Simulation summary

With r2SCAN+rVV10, we obtain for the band of the O-H stretch of weakly hydrogen-bonded OH bonded to Si (the higher in wavenumber of 2 such; 2 modes per cell) at the reacting site before the step Hf-O-H* + ZrCl4 → Hf-O-ZrCl3* + HCl (earlier: HfCl4 binds at O-H and loses Cl as HCl, then H2O replaces the grafted group's Cl with OH, releasing HCl (three times)) on α-cristobalite SiO2(101) surface with 4.9 single silanol groups per nm² (slab model with a cell area of 1.6 nm²) (remark: such values missed their lab check in r2SCAN+rVV10) a lowest harmonic normal-mode frequency within the band of 3747 1/cm, a harmonic wavenumber of the highest mode in the band of 3777 1/cm, a harmonic vibrational wavenumber for light polarised along the surface normal of 3750 1/cm and a harmonic IR band position for light polarized parallel to the surface of 3763 1/cm.